Calculated properties

| crystal | system | functional | remark | shortest axis of the pseudocubic unit cell [Å] | second-longest pseudocubic lattice parameter [Å] | largest pseudocubic lattice parameter [Å] |
|---|---|---|---|---|---|---|
| Hf0.5Zr0.5O2, tetragonal, S.G. P42/nmc | clamped to the polar phase's (101) plane at +2% biaxial strain, in its own lowest orientation, one quasi-random Hf16Zr16O64 cell | r2SCAN | not checked against measurements; the tetragonal cell is distorted, and is tetragonal only on average | 5.069 | 5.152 | 5.220 |
| ZrO2:Al,Ta (12.5 and 12.5 cat%, respectively) in the monoclinic P21/c phase | stress-free, one quasi-random Zr24Al4Ta4O64 cell | PBEsol | not checked against measurements | 5.062 | 5.098 | 5.285 |
| Ce-doped t-ZrO2 (P42/nmc, 6.25% Ce on cation sites) | clamped to the polar phase's (111) plane at -3% biaxial strain, in its own lowest orientation, one quasi-random Zr30Ce2O64 cell | r2SCAN+rVV10 | not checked against measurements; the tetragonal cell is distorted, and is tetragonal only on average | 5.140 | 5.156 | 5.310 |
| monoclinic P21/c HfO2 with 12.5% cation-site Tb doping and 3.12% of O sites vacant for charge compensation | stress-free, one quasi-random Hf28Tb4O62 cell | HSE06 | not checked against measurements | 5.178 | 5.207 | 5.333 |